{"compound": "SrTiO3 glass", "system": "reaction Ti-O + HF → Ti-F + H-O of one molecule with one Ti-O bond, at one 1.8 Å bond picked as typical, with the attacked Ti bonded to 4 O, and the leaving O to 1 Ti and 3 Sr at angles of 109°, 114° and 124° to the bond, before the molecule comes", "method": "r2SCAN+rVV10", "remark": "a learned potential made the glass", "q_Bader(attacked Ti) [e]": 2.15, "net atomic charge of the leaving O from Bader analysis [e]": -1.32}